First-principles data

With r2SCAN, we obtain for K2RhO2F [P-3m1] a cell volume per atom of 14 Å^3/atom.